r²SCAN run on GaAlSeS2 (Cc) finished: average volume per atom = 23.0 Å^3/atom
DD-r2SCANH with spin-orbit coupling run on orthorhombic Rb3SbSe4 (Pnma) finished: DD-r2SCANH minimum direct gap minus fundamental gap = 0.00 eV
r2SCAN+rVV10 run on tetragonal BaCoRuP2 (I-4m2) finished: density ρ = 6.41 g/cc, energy relative to competing phases = 5 meV atom⁻¹, cohesive energy = 5.16 eV per atom, electronic density of states at the Fermi level N(E_F) = 0.33 per eV per atom
r²SCAN run on Ba3MgO (Pm-3m) finished: bulk modulus K = 28 GPa